Calculated properties

CoPt₄Ni₃Si₄ (cobalt platinum nickel silicide) (Pm, monoclinic), Vac(Pt)[0] (12-fold site), 24-atom cell
functional: r2SCAN+SOC
density of states within about 0.4 eV of the Fermi level: 0.310 states/eV per atom

VPd₁₄Ga intermetallic (P4/mmm, tetragonal)
functional: r²SCAN
density of states within about 0.4 eV of the Fermi level: 1.058 states/eV per atom

CdGeAs2 (Cm)
functional: GGA-PBEsol
density of states within about 0.4 eV of the Fermi level: 0.289 states/eV per atom

CaCuPtGe₂ (calcium copper platinum germanide) (I4̄m2, tetragonal)
functional: GGA-PBEsol
density of states within about 0.4 eV of the Fermi level: 0.442 states/eV per atom

Nb₃Te₄ (niobium telluride) (P6₃/m, hexagonal)
functional: rev-vdW-DF2
density of states within about 0.4 eV of the Fermi level: 0.474 states/eV per atom

NbIr (P4/mmm), Na substituting for Nb, 1 in 16
functional: r2SCAN+SOC
density of states within about 0.4 eV of the Fermi level: 0.845 states/eV per atom

MgSn₂HgTe₄ (magnesium tin mercury telluride) (P2/m, monoclinic), Liᵢ[0], 32-atom cell
functional: HSE
density of states within about 0.4 eV of the Fermi level: 0.216 states/eV per atom

Ba2Au (I4/mmm), neutral Ba interstitial, 27-atom cell
functional: r2SCAN+D3(BJ)-ATM+SOC
density of states within about 0.4 eV of the Fermi level: 0.898 states/eV per atom

La₅Pb₃Se (lanthanum lead selenide) (P6₃/mcm, hexagonal), Xeᵢ[0], 36-atom cell
functional: rVV10
density of states within about 0.4 eV of the Fermi level: 0.771 states/eV per atom

W (Pm3̄n, cubic), Ir(W) (12-fold site), 1 in 32
functional: r2SCAN+SOC
density of states within about 0.4 eV of the Fermi level: 0.449 states/eV per atom

B8 aluminum arsenide, Bi on the Al site, 4.17% Bi-doped
functional: r²SCAN
density of states within about 0.4 eV of the Fermi level: 0.177 states/eV per atom

Y₅Ru₂Au intermetallic (Fmmm, orthorhombic), Vac(Ru)[0] (site 1 of 2), 32-atom cell
functional: GGA-PBEsol
density of states within about 0.4 eV of the Fermi level: 0.868 states/eV per atom

Y₄Zn₃Al intermetallic (Pmmm, orthorhombic), Vac(Al)[0], 32-atom cell
functional: GGA-PBEsol
density of states within about 0.4 eV of the Fermi level: 0.866 states/eV per atom

CaCuF₆ (calcium copper fluoride) (R3̄, rhombohedral), Vac(Cu)[0], 32-atom cell
functional: GGA-PBEsol
density of states within about 0.4 eV of the Fermi level: 0.432 states/eV per atom
spin polarisation near the Fermi level: -81.83 %
net spin moment of the cell: 1 μB
largest spin moment on one atom: 0.646 μB

Y₆Se₂S₃ (P1̄, triclinic), Se(Y)[0] (next to 3 S and 3 Se), 33-atom cell
functional: r2SCAN-L
density of states within about 0.4 eV of the Fermi level: 0.577 states/eV per atom

Sr3Ga2Al2 (C2/m), Zn substituting for Al, 1 in 8
functional: GGA-PBEsol
density of states within about 0.4 eV of the Fermi level: 0.691 states/eV per atom